First-principles data

When a sheet of FeCl3 is calculated with LDA (remark: not the ground state), the maximum spin magnetic moment on a single atom is 3.755 Bohr magnetons.